First-principles data

GaAs(110) (clean surface), N atom (in C6H18N3Ti; bonded to 2 C and Ti, and to Ga of the surface) of the adsorbed product of the step Ti(NMe2)4 → Ti(NMe2)3* + NMe2*, surface coverage 0.74 nm⁻² by PBEsol ΔSCF on r2SCAN+rVV10 geometries (remark: its lab check passed, but had no case like this; the product may have lower forms) => core-level N 1s binding energy (from the vacuum level of the adsorbate-free surface, calibrated to one measured line) 403.85 eV
α-cristobalite SiO2(101) slab with single (Q3) silanols at a coverage of 4.9 nm⁻², N atom (in C2H7Cl2HfN2; bonded to H, N and Hf) of the adsorbed product of the step O-HfCl3* + Me2NNH2 → O-HfCl2(NHNMe2)* + HCl (earlier: HfCl4 binds at O-H and loses Cl as HCl), surface coverage 0.61 nm⁻² by PBEsol ΔSCF on r2SCAN+rVV10 geometries (remark: its lab check passed, but had no case like this; the product may have lower forms) => core-level N 1s binding energy (from the vacuum level of the adsorbate-free surface, calibrated to one measured line) 404.17 eV
hydroxylated (-111) surface of monoclinic HfO2 with 2.3 terminal and 2.3 bridging OH groups per nm², N atom (in C12H30N4W; bonded to C and W) of reacted W(NtBu)2(NMe2)2 (turned into C12H31N4OW (with OH from the slab, on Hf and O)), surface coverage 0.57 nm⁻² by HSE06 ΔSCF on r2SCAN+rVV10 geometries (remark: its lab check passed, but had no case like this; other products may be lower) => core-level N 1s binding energy (from the vacuum level of the adsorbate-free surface, calibrated to one measured line) 402.59 eV
AlN(10-10) with one NH2 on each surface Al atom and one H on each surface N atom, surface N atom (bonded to 3 Al, and to Zn of the adsorbate; 1.8 Å below the adsorbate-free surface's top heavy atom) beside the adsorbed product of the step N-H* + ZnEt2 → N-ZnEt* + C2H6, surface coverage 1.08 nm⁻² by HSE06 ΔSCF on r2SCAN+rVV10 geometries (remark: its lab check passed, but had no case like this; the product may have lower forms) => core-level N 1s binding energy (from the vacuum level of the adsorbate-free surface, calibrated to one measured line) 400.78 eV, core-level N 1s binding-energy shift (relative to the substrate's own line) -0.16 eV
clean (-111) face of ZrO2 in the monoclinic phase, N atom (bonded to 2 C and Si, and to Zr of the surface) of intact adsorbed SiH2(NEt2)2, surface coverage 0.75 nm⁻² by PBEsol ΔSCF on r2SCAN+rVV10 geometries (remark: its lab check passed, but had no case like this) => core-level N 1s binding energy (from the vacuum level of the adsorbate-free surface, calibrated to one measured line) 403.71 eV
bare GaN(10-10), surface N atom (bonded to 3 Ga, and to Pt of the adsorbate; 0.1 Å above the adsorbate-free surface's top heavy atom) beside reacted Pt(MeCp)Me3 (split into C8H13Pt (on Ga and N) and CH3 (on Ga)), coverage 1.01 per nm² by r2SCAN ΔSCF on r2SCAN+rVV10 geometries (remark: its lab check passed, but had no case like this; other products may be lower) => core-level N 1s binding energy (from the vacuum level of the adsorbate-free surface, calibrated to one measured line) 401.28 eV, core-level N 1s binding-energy shift (relative to the substrate's own line) -0.51 eV, initial-state part of the N 1s shift (relative to the substrate's own line) -0.32 eV, final-state (screening) part of the N 1s shift (relative to the substrate's own line) -0.19 eV
beta-Si3N4 (0001) (clean surface), surface N atom (bonded to 2 Si, and to Si of the adsorbate; 0.2 Å below the adsorbate-free surface's top heavy atom) beside reacted SiH2I2 (split into H2ISi (on N and Si) and I (on Si)), surface coverage 0.67 nm⁻² by HSE06 ΔSCF on r2SCAN+rVV10 geometries (remark: its lab check passed, but had no case like this; the surface is metastable, as it has a lower form; other products may be lower) => core-level N 1s binding energy (from the vacuum level of the adsorbate-free surface, calibrated to one measured line) 403.48 eV, core-level N 1s binding-energy shift (relative to the substrate's own line) 0.82 eV
pristine cobalt (0001) substrate, N atom (bonded to N and C, and to 2 Co of the surface) of intact adsorbed benzotriazole, surface coverage 1.19 nm⁻² by PBEsol ΔSCF on r2SCAN+rVV10 geometries (remark: its lab check passed, but had no case like this) => core-level N 1s binding energy (from the Fermi level, calibrated to one measured line) 399.66 eV
hydroxylated wurtzite-phase ZnO(10-10) carrying 3.0 terminal and 3.0 bridging OH with 3.0 co-adsorbed H2O per nm², N atom (in C9H24HfN3; bonded to 2 C and Hf; one of 3 alike) of the adsorbed product of the step O-H* + Hf(NEtMe)4 → O-Hf(NEtMe)3* + HNEtMe, surface coverage 0.75 nm⁻² by r2SCAN ΔSCF on r2SCAN+rVV10 geometries (remark: its lab check passed, but had no case like this; the product may have lower forms) => core-level N 1s binding energy (from the vacuum level of the adsorbate-free surface, calibrated to one measured line) 401.77 eV
TiN(111) with a complete NH monolayer at the would-be N positions, surface N atom (bonded to H and 3 Ti, and to Hf of the adsorbate; donating an H bond to Cl; 0.1 Å above the adsorbate-free surface's top heavy atom; one of 2 alike) beside intact adsorbed HfCl4, surface coverage 1.08 nm⁻² by PBEsol ΔSCF on r2SCAN+rVV10 geometries (remark: its lab check passed, but had no case like this; an idealized termination) => core-level N 1s binding energy (from the Fermi level, calibrated to one measured line) 397.04 eV, core-level N 1s binding-energy shift (relative to the substrate's own line) -0.39 eV
bare Cu(111), N atom (in C4H12N2Ti; bonded to 2 C and Ti; one of 2 alike) of the adsorbed product of the step Ti(NMe2)3* → Ti(NMe2)2* + NMe2* (earlier: Ti(NMe2)4 dissociates at its bond to NMe2), coverage 1.14 per nm² by RPBE ΔSCF on r2SCAN+rVV10 geometries (remark: its lab check passed, but had no case like this; the product may have lower forms; the hole is probably overscreened in this small cell) => core-level N 1s binding energy (from the Fermi level, calibrated to one measured line) 398.09 eV
Ru(0001)-(2×2) with 0.25 ML of O in hcp sites, N atom (in C8H20N2Si; bonded to H, C and Si) of reacted SiH2(NHtBu)2 (split into C8H20N2Si (on O and Ru) and 2 × H (on Ru)), surface coverage 0.57 nm⁻² by r2SCAN ΔSCF on r2SCAN+rVV10 geometries (remark: its lab check passed, but had no case like this; other products may be lower) => core-level N 1s binding energy (from the Fermi level, calibrated to one measured line) 397.62 eV